ωB97M-V//r²SCAN+rVV10 run on Si(111) terminated with one H per outermost Si atom, etch step (*Si)3SiH + F2(g) → (*Si)3SiF + HF(g) (F2 replacing H), 1.15 nm² surface cell (remark: not checked against measurements) finished: energy of reaction between the separated reactants and the separated products = -6.72 eV, energy of reaction from the isolated reactants to the adsorbed products, without desorption = -6.83 eV, E_des of the gaseous product = 0.11 eV
harmonic transition-state theory on RPBE//rev-vdW-DF2 run on surface step Rh(CH₂CHCH₂)(CO)₂* + O* → Rh(CO)₂* + CH₂CH(CH₂)O* on the (211) face of rhodium (remark: a lower path, on which other bonds change too, may exist) finished: log₁₀(k_1/s⁻¹), forward step, per site with θ = 1 for each adsorbed reactant, T = 200 °C = -16.3, log₁₀(k_1/s⁻¹), forward step, per site with θ = 1 for each adsorbed reactant, T = 300 °C = -11.3, log₁₀(k_1/s⁻¹), forward step, per site with θ = 1 for each adsorbed reactant, T = 400 °C = -7.8, log10 of the backward rate constant in site⁻¹ s⁻¹ at 300 °C and unit coverages = -0.8